Simulation summary

[r2SCAN meta-GGA] Ti2NbB6 (space group P6/mmm): formation energy = -1.0 eV/atom
[r2SCAN meta-GGA] BaSrGa2Se5 (space group P-1): formation energy = -1.4 eV/atom